Ba5Se4Br in Immm, #71 | r2SCAN+rVV10 | interband ε2 (0.5 eV) 0.55 | interband ε2 (0.75 eV) 0.22 | interband ε2 (1 eV) 0.12 | interband ε2 (1.25 eV) 0.07 | interband ε2 (1.5 eV) 0.04 | interband ε2 (2 eV) 0.03
SrIrSbO6 in P-31c, #163 | DFT (r2SCAN) | electrons per atom (filled shells, O 2p) 5.0 | band centre from the valence band top (filled shells, O 2p) -3.87 eV
CaPbCoF6 in P-31c, #163 | r2SCAN+U | volume 15.8 Å³ per atom
Rb3OsCl8 in P63mc, #186 | r2SCAN+rVV10 | energy above hull 41 meV/atom | cohesive energy 3.30 eV/atom | density 3.52 g/cm³ | formation energy with spin-orbit coupling -1.504 eV/atom